First-principles data

Crystal  Space group  Functional  Result
MgCdSi2Se6  C222  r²SCAN  ρ_calc 4.14 g/cc; E_hull (compound itself excluded from the hull) 56 meV per atom; energy of cohesion 3.44 eV atom⁻¹
Li2BaCaH6  Fm-3m  r²SCAN  ρ_calc 2.92 g/cc; E_hull (compound itself excluded from the hull) 43 meV per atom; energy of cohesion 2.69 eV atom⁻¹
AuZr3N2  P4/nmm  r²SCAN  ρ_calc 9.42 g/cc; E_hull (compound itself excluded from the hull) 62 meV per atom; energy of cohesion 6.48 eV atom⁻¹; DOS(EF) 0.32 per eV per atom
Mn16Al26Pb5  P4/mmm  r²SCAN  ρ_calc 5.72 g/cc; E_hull (compound itself excluded from the hull) 32 meV per atom; energy of cohesion 3.61 eV atom⁻¹; DOS(EF) 0.42 per eV per atom